DFT results

Crystal & Symmetry & Theory & Remark & Net magnetic moment [μB/atom] \\
\hline
orthorhombic Al7Au24La16Pb & Fmm2 & r2SCAN & - & 0.00 \\
monoclinic Al5Se49Ta24 & Cm & r2SCAN+D4 & the magnetic order is undecided & 0.02 \\
orthorhombic Ca2HfO4 & Pbam & HSE06 & - & 0.00 \\
monoclinic Al2N4TiZn & Pc & r2SCAN & - & 0.00 \\
CaSnTe2 & Cmcm & HSE06+D3 & - & 0.00 \\
rhombohedral C5MoTi4 & R-3m & r2SCAN & - & 0.00 \\
Zr3Si2C2 & P-3m1 & PBEsol & - & 0.00 \\
CaGaAlSiN4 & P31 & r2SCAN & - & 0.00 \\